## MoAlN2 (molybdenum aluminum nitride) [I41/amd]
HSE06 results
volume: 9.1 Å³ per atom

## Ba2LaBiO6 (barium lanthanum bismuth oxide) [R-3]
MACE-MPA-0 (machine-learned potential) results
volume: 17.6 Å³ per atom